Simulation summary

When hexafluorobutadiene adsorbed on bare Ru(0001) (coverage 0.99 per nm², intact) is calculated with r2SCAN+rVV10, the shortest adsorbate–surface F–Ru distance is 2.24 Å, the shortest adsorbate–surface C–Ru distance is 2.07 Å, the largest change in d(C–F) from the free to the adsorbed molecule is 0.168 Å and the largest Δd(C-C) on adsorption is 0.168 Å.